Simulation summary

Calculations on hexagonal SrAs [P6̄2m, No. 189] with r2SCAN and r2SCAN+rVV10 (remark: signs depend on the cell's orientation) yield an electro-optic coefficient r11 of 0.38 pm/V.
With HSE06 with spin–orbit coupling, we obtain for n-type conduction in orthorhombic AlBa₃P₃ [Cmce, No. 64] a Seebeck coefficient S at T = 600 K and doping concentration 1e+18 cm⁻³ of -550 μV/K, a Seebeck coefficient S at T = 600 K and doping concentration 1e+19 cm⁻³ of -353 μV/K, a Seebeck coefficient S at T = 600 K and doping concentration 1e+20 cm⁻³ of -169 μV/K and a Seebeck coefficient S at T = 600 K and doping concentration 1e+21 cm⁻³ of -53 μV/K.